Computed values

Cu2InGaSe3S (P1) by DFT (r2SCAN) => theoretical band gap 0.44 eV
Sr2AgAuO4 (C2/m) by DFT-LDA => mean electron effective mass 0.33 electron masses
BVO4 (I-4) by hybrid DFT (HSE06) => theoretical band gap 4.60 eV
MgHfAg4 (Cmmm) by DFT (PBEsol) => volume 17.5 Å³ per atom
NiAs-type IrSn (P63/mmc) by DFT (r2SCAN) => lattice constant a 3.991 Å, lattice constant c 5.631 Å, density 13.30 g/cm³, mean distance to the nearest neighbour 2.700 Å, mean distance from Sn to its 6 nearest neighbours 2.700 Å [observed: a = 3.988, c = 5.567 Å (NiAs type, 298 K)]
Ni2In-type MnCoGe, ε_[11-20] = -3%, uniaxial by DFT (r2SCAN) => net magnetic moment 1.44 μB per atom [observed: unstrained MnCoGe (Ni2In type, P63/mmc): saturation moment per atom = 0.92 μB]
YO2 (C2/m) by DFT (r2SCAN) => formation energy -3.24 eV per atom
Zn3TeS2 (I212121) by DFT (PBEsol) => formation energy -0.48 eV per atom
PtCu3 (Cmmm) by EAM (force field) (remark: doubtful: it relaxed to a cell whose proportions differ from the given one's by over 8%) => volume 11.8 Å³ per atom
Rb2Li2ThO4 (C2/m) by DFT (PBEsol) => lowest optical phonon at the zone centre (negative if imaginary) 52.42 cm⁻¹, mean electronic relative permittivity 3.327, long-wavelength refractive index (mean over directions) 1.824
Ba2Rh2Si3Ge3 (C2), ε_[001] = -1.5%, uniaxial by DFT (r2SCAN) => density of states within about 0.2 eV of the Fermi level 0.402 states/eV per atom, energy relative to the unstrained cell 1.729 meV/atom, uniaxial stress, positive in tension -1.789 GPa
MgRhSi (P-62m), on the lattice of MgRhGa by TM => density of states within about 0.2 eV of the Fermi level 0.395 states/eV per atom
In6AlAs6Bi (R3m) by PET-MAD-S 1.6 (machine-learned potential) => shear modulus (Hill average) 23.06 GPa, Young's modulus (Hill average) 60.49 GPa, elastic constant C11 87.44 GPa, elastic constant C12 37.80 GPa, elastic constant C13 33.14 GPa, elastic constant C33 98.28 GPa
NiPt2Au9 (C2/m), +3% (001) biaxial strain by DFT (r2SCAN) => density of states within about 0.4 eV of the Fermi level 0.540 states/eV per atom, energy relative to the unstrained cell 13.08 meV/atom, mean in-plane stress, positive in tension 4.073 GPa
BeCd5Se2Te4 (P3m1) by TM => hole mass (harmonic mean over directions) 0.277 m_e
Sr2Li2CoO2S2 (I4/mmm), ε_[001] = -0.75%, uniaxial by DFT-LDA => net magnetic moment 0.20 μB per atom